At the r2SCAN+rVV10 level, the etch step (*N)2SiF2 + CF4(g) → (*N)SiF3 + *N(CF3) (CF4 breaking the Si-N back bond; once the site has reacted with 1 HF; the site also has a dative bond to *NH2) on β-Si3N4(0001) with 6.0 F and 6.0 NH per nm² (1.50 nm² cell) (remark: one edge is a state of the slab's back) shows a calculated energy gap Eg of the thin slab with its surface states prior to the reaction of 4.61 eV, a calculated band gap of the thin slab at the transition state, including surface states of 0.73 eV and a calculated bandgap of the thin slab with surface states in the adsorbed-product configuration of 4.54 eV. According to HSE06-D3(BJ)//r2SCAN+rVV10, the etch step (*Si)2(*SiH)Si• + C2F6(g) → (*Si)2(*SiH)SiF + CF3(CF2)(g) (the dangling bond taking F from C2F6) on Si(100)-2×1 with the dangling bond of every dimer atom saturated by one H (computational cell spanning 1.18 nm² in the surface plane) (remark: its k-points omit Γ, so the gap may be too wide) has a calculated energy gap Eg of the thin slab with its surface states prior to the reaction of 1.47 eV, a highest occupied level of the slab relative to the vacuum level before reaction of -5.29 eV, an E_LUMO − E_vac of the slab before reaction of -3.82 eV, a calculated band gap of the thin slab at the transition state, including surface states of 1.03 eV, a calculated thin-slab band gap including surface states after the reaction step and removal of any gaseous product of 2.09 eV and a vacuum-aligned highest occupied level of the product slab, free of gaseous products of -5.70 eV. At the HSE06-D3(BJ)//r2SCAN+rVV10 level, the reaction Ge-O-H* + ZnEt2 → Ge-O-ZnEt* + C2H6 (next cycle's ligand exchange; following O-H* + GeCl4 → O-GeCl3* + HCl and then O-GeCl3* + H2O → O-GeCl2(OH)* + HCl and then O-GeCl2(OH)* + H2O → O-GeCl(OH)2* + HCl and then O-GeCl(OH)2* + H2O → O-Ge(OH)3* + HCl; the grafted Ge is bonded to one O of the surface) on hydroxylated α-cristobalite SiO₂(101) (single silanols, 4.9 OH/nm²) (calculated in a cell of 1.63 square nanometers) shows a calculated initial band gap Eg of the thin slab with its surface states of 7.56 eV, a highest occupied level of the slab relative to the vacuum level before the reaction of -9.00 eV, a vacuum-referenced LUMO level of the slab prior to the reaction of -1.44 eV and a calculated thin-slab band gap including surface states at the transition state of 5.26 eV.